Crystal, Symmetry, Theory, Remark, Result, experimental value
Li2Na2B2O5, "Cmcm, orthorhombic", HSE, -, high-frequency dielectric constant 2.39; optical refractive index 1.54; birefringence Δn 0.094; sub-gap reflectivity R 0.046; high-frequency polarizability α∞ 8.24 Å³ per formula unit, -
lithium ytterbium chloride (LiYb2Cl5), "C2/c, monoclinic", HSE, -, high-frequency dielectric constant 3.26; optical refractive index 1.80; birefringence Δn 0.014; sub-gap reflectivity R 0.082; high-frequency polarizability α∞ 17.9 Å³ per formula unit, -
titanium ruthenium oxide (Ti3RuO8), "Immm, orthorhombic", PBEsol+U, has imaginary modes, high-frequency dielectric constant 8.98; optical refractive index 3.00; birefringence Δn 0.207; sub-gap reflectivity R 0.250; high-frequency polarizability α∞ 21.7 Å³ per formula unit; wavenumber of the highest-lying longitudinal polar phonon 767 cm⁻¹, -
cubic cesium potassium antimonide, -, HSE, -, high-frequency dielectric constant 6.11; optical refractive index 2.47; birefringence Δn 0.000; sub-gap reflectivity R 0.180; high-frequency polarizability α∞ 23.5 Å³ per formula unit, refractive index 2.34 (at 405 nm)
CsBeAsO4, Pna21, r²SCAN, -, high-frequency dielectric constant 2.76; lattice contribution to the permittivity ε_latt 3.97; optical refractive index 1.66; birefringence Δn 0.008; sub-gap reflectivity R 0.062; high-frequency polarizability α∞ 9.50 Å³ per formula unit, -
CoCu2Sr2O2S2, "I4/mmm, tetragonal", r²SCAN and PBEsol+U, -, high-frequency dielectric constant 7.18; lattice contribution to the permittivity ε_latt 10.2; optical refractive index 2.68; birefringence Δn 0.113; sub-gap reflectivity R 0.208; high-frequency polarizability α∞ 22.7 Å³ per formula unit, -
AlInTeO6, "P-31c, trigonal", r²SCAN, -, high-frequency dielectric constant 3.75; lattice contribution to the permittivity ε_latt 6.70; optical refractive index 1.94; birefringence Δn 0.062; sub-gap reflectivity R 0.102; high-frequency polarizability α∞ 11.4 Å³ per formula unit, -
CaGeF6, "Fm-3m, cubic", r²SCAN, has imaginary modes, high-frequency dielectric constant 1.84; optical refractive index 1.36; birefringence Δn 0.000; sub-gap reflectivity R 0.023; high-frequency polarizability α∞ 6.89 Å³ per formula unit; wavenumber of the highest-lying longitudinal polar phonon 692 cm⁻¹, -